## GeSi3 in P-4m2, interstitial Ar, an ordered alloy, with the pure elements as reservoirs
rev-vdW-DF2 with HSE06 band edges results
remark: a lower state may be missing; not checked against measurements
formation energy with the Fermi level at midgap: 5.51 eV
equilibrium charge state for a mid-gap Fermi level: 0.00 e

## zinc-blende cadmium sulphide, As_Cd defect, with the pure elements as reservoirs
HSE06 results
remark: not checked against measurements
formation energy with the Fermi level at midgap: 2.37 eV
equilibrium charge state for a mid-gap Fermi level: 1 e
formation energy at the VBM for charge state +3: 0.53 eV
formation energy at the VBM for charge state +1: 1.31 eV

## rutile germania in #136, Ta_Ge defect, with the pure elements as reservoirs
r2SCAN with HSE06 band edges results
remark: not checked against measurements
formation energy with the Fermi level at midgap: -3.99 eV
equilibrium charge state for a mid-gap Fermi level: 1 e

## Al7BN8 in #8, Ge_B defect, an ordered alloy, with the pure elements as reservoirs
HSE06 results
remark: not checked against measurements
formation energy with the Fermi level at midgap: 0.21 eV
equilibrium charge state for a mid-gap Fermi level: 1 e
formation energy at the VBM for charge state +1: -2.32 eV
formation energy at the VBM for charge state -1: 5.54 eV

## zinc-blende InP in F-43m, interstitial Fe, with the pure elements as reservoirs
r2SCAN+rVV10 with HSE06 band edges results
remark: a lower state may be missing; not checked against measurements
formation energy with the Fermi level at midgap: 1.85 eV
equilibrium charge state for a mid-gap Fermi level: 1 e

## C40 molybdenum disilicide, Bi_Si defect, with the pure elements as reservoirs
rev-vdW-DF2 with HSE06 band edges results
remark: an unsure finite-size correction; not checked against measurements
formation energy with the Fermi level at midgap: 4.81 eV
equilibrium charge state for a mid-gap Fermi level: 1 e

## 2H-MoTe2 in P63/mmc, P on Mo's site, with the pure elements as reservoirs
rev-vdW-DF2 with HSE06 band edges results
remark: not checked against measurements
formation energy with the Fermi level at midgap: 2.73 eV
equilibrium charge state for a mid-gap Fermi level: -1 e

## boron carbide (B4C) in #8, P_C defect, on the 2a site with 6 B neighbours at a mean 1.74 Å, with the pure elements as reservoirs
rev-vdW-DF2 with HSE06 band edges results
remark: not checked against measurements
formation energy with the Fermi level at midgap: 1.46 eV
equilibrium charge state for a mid-gap Fermi level: 1 e

## Si2ON2 in Cmc21, Pt on Si's site, with the pure elements as reservoirs
rev-vdW-DF2 with HSE06 band edges results
remark: not converged with the cell's size; not checked against measurements
formation energy with the Fermi level at midgap: 8.32 eV
equilibrium charge state for a mid-gap Fermi level: -1 e

## diamond-cubic germanium in #227, Ba_Ge defect, with the pure elements as reservoirs
rev-vdW-DF2 with HSE06 band edges results
remark: an unsure finite-size correction; not converged with the cell's size; not checked against measurements
formation energy with the Fermi level at midgap: 1.58 eV
equilibrium charge state for a mid-gap Fermi level: -1 e

## rhombohedral Sb2Te3 in R-3m, Ge on Te's site, on the 6c site with 3 Sb neighbours at a mean 3.00 Å, with the pure elements as reservoirs
HSE06 results
remark: an unsure finite-size correction; not checked against measurements
formation energy with the Fermi level at midgap: 0.82 eV
equilibrium charge state for a mid-gap Fermi level: -2 e
formation energy at the VBM for charge state -2: 1.25 eV

## cubic Y2O3, Mn-for-Y substitution, 8a site, 6-fold coordinated by O, average neighbour distance 2.28 Å, with elemental reservoirs
r2SCAN with HSE06 band edges results
remark: not checked against measurements
formation energy with the Fermi level at midgap: 5.38 eV
equilibrium charge state for a mid-gap Fermi level: 0.00 e

## HZO (HfZrO4) in #2, Cu_Hf defect, an ordered alloy, with the pure elements as reservoirs
rev-vdW-DF2 with HSE06 band edges results
remark: not checked against measurements
formation energy with the Fermi level at midgap: 9.43 eV
equilibrium charge state for a mid-gap Fermi level: -2 e

## PZT 50/50 (Pb2ZrTiO6) in #160, Al_Zr defect, with the pure elements as reservoirs
rev-vdW-DF2 with HSE06 band edges results
remark: not checked against measurements
formation energy with the Fermi level at midgap: 2.04 eV
equilibrium charge state for a mid-gap Fermi level: -1 e

## bixbyite indium(III) oxide, Li_In defect, on the 24d site with 6 O neighbours at a mean 2.19 Å, with the pure elements as reservoirs
rev-vdW-DF2 with HSE06 band edges results
remark: not checked against measurements
formation energy with the Fermi level at midgap: 2.95 eV
equilibrium charge state for a mid-gap Fermi level: 0.00 e

## monoclinic HfO2 in P21/c, Sn on Hf's site, with the pure elements as reservoirs
rev-vdW-DF2 with HSE06 band edges results
remark: not checked against measurements
formation energy with the Fermi level at midgap: 6.10 eV
equilibrium charge state for a mid-gap Fermi level: 0.00 e

## diamond (carbon), Be_C defect, with the pure elements as reservoirs
HSE06 results
remark: not checked against measurements
formation energy with the Fermi level at midgap: 3.70 eV
equilibrium charge state for a mid-gap Fermi level: -2 e
formation energy at the VBM for charge state +1: 5.47 eV
formation energy at the VBM for charge state 0: 5.91 eV
formation energy at the VBM for charge state -1: 6.85 eV
formation energy at the VBM for charge state -2: 9.00 eV

## 2H-tungsten disulphide, La_W defect, with the pure elements as reservoirs
rev-vdW-DF2 with HSE06 band edges results
remark: not converged with the cell's size; not checked against measurements
formation energy with the Fermi level at midgap: 1.84 eV
equilibrium charge state for a mid-gap Fermi level: -2 e

## zinc-blende boron phosphide in #216, Ru_B defect, with the pure elements as reservoirs
r2SCAN with HSE06 band edges results
remark: not checked against measurements
formation energy with the Fermi level at midgap: 2.82 eV
equilibrium charge state for a mid-gap Fermi level: 1 e

## ferroelectric lithium tantalate in #161, Na_Li defect, with the pure elements as reservoirs
rev-vdW-DF2 with HSE06 band edges results
remark: not checked against measurements
formation energy with the Fermi level at midgap: 0.91 eV
equilibrium charge state for a mid-gap Fermi level: 0.00 e

## α-tellurium dioxide, Na_i defect, with the pure elements as reservoirs
r2SCAN with HSE06 band edges results
remark: a lower state may be missing; not checked against measurements
formation energy with the Fermi level at midgap: -1.01 eV
equilibrium charge state for a mid-gap Fermi level: 1 e

## alpha-GeTe in R3m, interstitial Ti, with the pure elements as reservoirs
rev-vdW-DF2 with HSE06 band edges results
remark: a lower state may be missing; not checked against measurements
formation energy with the Fermi level at midgap: 0.65 eV
equilibrium charge state for a mid-gap Fermi level: 1 e

## 3C-silicon carbide, Sb_Si defect, with the pure elements as reservoirs
r2SCAN with HSE06 band edges results
remark: not checked against measurements
formation energy with the Fermi level at midgap: 3.12 eV
equilibrium charge state for a mid-gap Fermi level: 1 e

## zinc-blende AlAs in F-43m, Na on Al's site, with the pure elements as reservoirs
r2SCAN with HSE06 band edges + a polaron self-interaction correction results
remark: not checked against measurements
formation energy with the Fermi level at midgap: 2.48 eV
equilibrium charge state for a mid-gap Fermi level: -1 e

## hexagonal lanthana in #164, Ce_La defect, with the pure elements as reservoirs
HSE06 results
remark: a hybrid suits this metal reservoir poorly; not checked against measurements
formation energy with the Fermi level at midgap: -0.83 eV
equilibrium charge state for a mid-gap Fermi level: 1 e
formation energy at the VBM for charge state +1: -3.47 eV
formation energy at the VBM for charge state 0: -0.71 eV
formation energy at the VBM for charge state -1: 4.36 eV

## CuAu-I AlGaAs2, C_i defect, an ordered alloy, with the pure elements as reservoirs
r2SCAN with HSE06 band edges results
remark: a lower state may be missing; not checked against measurements
formation energy with the Fermi level at midgap: 4.37 eV
equilibrium charge state for a mid-gap Fermi level: 0.00 e

## rhombohedral BTO in #160, Sr_Ti defect, with the pure elements as reservoirs
rev-vdW-DF2 with HSE06 band edges results
remark: not checked against measurements
formation energy with the Fermi level at midgap: 4.77 eV
equilibrium charge state for a mid-gap Fermi level: -2 e

## ZnInGaO4 in R3m, Zr on In's site, with the pure elements as reservoirs
HSE06 results
remark: a hybrid suits this metal reservoir poorly; not checked against measurements
formation energy with the Fermi level at midgap: -6.10 eV
equilibrium charge state for a mid-gap Fermi level: 1 e
formation energy at the VBM for charge state +1: -7.62 eV

## arsenic selenide (As2Se3) in #12, Al_As defect, on the 4i site with 6 Se neighbours at a mean 2.68 Å, with the pure elements as reservoirs
rev-vdW-DF2 with HSE06 band edges results
remark: not checked against measurements
formation energy with the Fermi level at midgap: -1.86 eV
equilibrium charge state for a mid-gap Fermi level: 0.00 e

## Zn2SnO4 in P4122, interstitial Mg, with the pure elements as reservoirs
r2SCAN with HSE06 band edges results
remark: a lower state may be missing; the guest may have taken a host atom's site; not checked against measurements
formation energy with the Fermi level at midgap: -3.33 eV
equilibrium charge state for a mid-gap Fermi level: 2 e

## rock-salt magnesia, Bi_Mg defect, with the pure elements as reservoirs
rev-vdW-DF2 with HSE06 band edges results
remark: not checked against measurements
formation energy with the Fermi level at midgap: 6.97 eV
equilibrium charge state for a mid-gap Fermi level: 1 e

## wurtzite CdSe in P63mc, interstitial Mg, with the pure elements as reservoirs
rev-vdW-DF2 with HSE06 band edges results
remark: a lower state may be missing; not checked against measurements
formation energy with the Fermi level at midgap: -0.97 eV
equilibrium charge state for a mid-gap Fermi level: 2 e